DFT results

Compound  Space group  Method  Remark  Energy of mixing ΔE_mix (reference states: TaSe3 and TaS3, both in space group P21/m) [meV atom⁻¹]
ordered TaSe0.25S2.75  Pm  r2SCAN+D3(BJ)  -  -11.25
ordered TaSe1.5S1.5  Pm  LDA  doubtful: it includes the strain energy of another functional's geometry  12.43